DFT results

r2SCAN meta-GGA run on NaScPb2O6 in R3, -0.5% biaxial strain in the (10-10) plane finished: static dielectric constant = 15.1
DFT (PBEsol) run on MgZnCd2Te4 in Cm (remark: doubtful) finished: static dielectric constant = 10.7
DFT (PBEsol) run on monoclinic K2LaYO4 in P2/m, #10, +2.25% shear strain between [010] and [001] finished: static dielectric constant = 17.2
DFT (PBEsol) run on tetragonal AgBiF4 in I41/amd, #141 finished: static dielectric constant = 24.7
DFT (PBEsol) run on monoclinic Al4GeO8 in C2/m, #12, +2% uniaxial strain along [100], other dimensions held finished: static dielectric constant = 9.0
DFT (PBEsol) run on tetragonal Zn8SeTe7 in P-42m, #111 (remark: doubtful) finished: static dielectric constant = 11.5
DFT (PBEsol) run on FrAuSe in Cmcm, on the lattice of FrAuS (remark: doubtful) finished: static dielectric constant = 8.3
r2SCAN meta-GGA run on Y6WO12 in R-3, +3% biaxial strain in the (11-20) plane finished: static dielectric constant = 27.1
PBEsol+U run on tetragonal NaCd2GaO4 in I-42m, #121 (remark: doubtful) finished: static dielectric constant = 9.3
DFT (PBEsol) run on monoclinic AlVO4 in P2/c, #13 finished: static dielectric constant = 33.3
r2SCAN meta-GGA run on tetragonal NaLiIn2Se4 in I-4, #82 finished: static dielectric constant = 8.0
DFT (PBEsol) run on Zr2TiPt3GeSi2 in Imm2 finished: static dielectric constant = 21.6